Simulation summary

compound; symmetry; system; theory; remark; γ_surf [J/m^2]
rhodochrosite (MnCO3); R-3c; (10-14) slab; r2SCAN+U+rVV10; -; 0.67
L12 TaIr3(110); -; -; DFT-r2SCAN; -; 3.43
Lu12BiSb3O28; C2/m; (30-1) surface; DFT-r2SCAN; -; 1.04
NiTiTeO6(210); P4_2nm; -; r2SCAN+U; may be polar; 1.36
In6SnBr8(11-23); R-3; -; r2SCAN+rVV10; -; 0.20
Sn5Te6(11-1); C2/m; -; r2SCAN+rVV10; -; 0.35
K2ZnSnSe4; I-42m; (110) surface; DFT-r2SCAN; -; 0.22
HfSe3(001); P2_1/m; -; r2SCAN+D4; -; 0.13
Co24Pt5(211); I-43m; -; DFT-r2SCAN; -; 2.39
RbBePO4; Pna21; (010) surface; DFT-r2SCAN; -; 0.58
Ca2Ni9Ga(021); Cmmm; -; DFT-r2SCAN; -; 1.75
SO3(001); P2_1/c; -; r2SCAN+rVV10; -; 0.12
IrVO5; C2/c; (20-1) surface; DFT-r2SCAN; -; 1.03
Fe4AlGe; P3m1; (10-10) surface; DFT-r2SCAN; -; 1.77
ThIr2O6(0001); P-31m; -; DFT-r2SCAN; perhaps lowered by a distortion; 1.15
ZnWN2(0001); P6_3/mmc; -; DFT-r2SCAN; may be polar; 1.86
MoPt2Si3; Pmc21; (120) surface; DFT-r2SCAN; -; 1.88
calcite-type InBO3(10-14); R-3c; -; r2SCAN+rVV10; -; 1.11
BaPd3Tl2(11-21); P6mm; -; DFT-r2SCAN; -; 0.83
NaLi2Bi(111); Fm-3m; -; r2SCAN+rVV10; may be polar; 0.69
GdCu4Au; F-43m; (331) surface; DFT-r2SCAN; -; 1.60
MgZn2S3(100); Fdd2; -; r2SCAN+rVV10; -; 0.70
SrPrScO4(100); P2_12_12_1; -; DFT-r2SCAN; -; 1.13
Hf2Ag(107); I4/mmm; -; DFT-PBEsol; -; 1.86